r2SCAN meta-GGA run on (110)-oriented RhPt2 surface (space group Immm, No. 71) finished: surface energy γ = 1.80 J m-2
r2SCAN meta-GGA run on (210)-oriented Zr5CrSb2 surface (space group I4/mcm, No. 140) finished: surface energy γ = 1.49 J m-2
r2SCAN meta-GGA run on (0001)-oriented Ta3GaC2 surface (space group P6_3/mmc, No. 194) finished: surface energy γ = 2.56 J m-2
r²SCAN+U run on Sr15CaCo8Nb8O48 (space group Cm), (21-1) surface, no spin finished: surface energy γ = 1.80 J m-2
r²SCAN+U run on Ni5GeO4(BO3)2 (space group Pmc21), (100) surface finished: surface energy γ = 1.15 J m-2
r2SCAN meta-GGA run on (001)-oriented Ta2Nb3 surface (space group I4/mmm, No. 139) finished: surface energy γ = 2.42 J m-2
r2SCAN meta-GGA run on (114)-oriented La3Pd4P4 surface (space group Immm, No. 71) finished: surface energy γ = 1.04 J m-2
r²SCAN+rVV10 run on (100)-oriented Sc3GaN surface (space group Pm-3m, No. 221) finished: surface energy γ = 1.66 J m-2
r2SCAN meta-GGA run on (110)-oriented Pt2ZnAl surface (space group Fm-3m, No. 225) finished: surface energy γ = 1.11 J m-2
r2SCAN meta-GGA run on (33-1)-oriented Zr6Nb6C11 surface (space group C2/m, No. 12) finished: surface energy γ = 1.77 J m-2
r2SCAN meta-GGA run on (011)-oriented HfCrCo surface (space group Amm2, No. 38) finished: surface energy γ = 2.39 J m-2
r²SCAN+D4 run on (110)-oriented Ag3CuTa8F48 surface (space group P-1, No. 2) finished: surface energy γ = 0.20 J m-2